## Cs₂SnIClBr₂ (Pm)
r²SCAN+rVV10 results
electron effective mass: 1.06 electron masses

## Hf₂Ni₂AlAs (I-42d), ε_[001] = +2%, uniaxial
GGA-PBEsol results
remark: doubtful
electron effective mass: 0.49 electron masses

## SnGeSe2 (Pm)
LDA results
electron effective mass: 0.31 electron masses

## 36H-SiC (P3m1), -1.5% biaxial strain in the (0001) plane
SG4 results
electron effective mass: 0.51 electron masses
experimental value: unstrained SiC (alpha, wurtzite, P63mc): electron mass 0.6 m_e (300 K)